{"compound": "interstitial H near the SiO2/Si0.5Ge0.5(001) interface, with Si0.5Ge0.5 strained to match Si", "system": "depth of 0.9 Å in amorphous SiO2 from interface 2, 1 O neighbor(s) in charge state +1, 1 Si neighbor(s) in charge state -1", "method": "HISS", "remark": "one site in one model; shallow levels aren't counted; its rebonding leaves an atom further out short of a bond", "equilibrium trap charge state with the Fermi level at E_v of Si0.5Ge0.5 [e]": 1, "stable defect charge state at E_F = E_C of Si0.5Ge0.5 [e]": -1}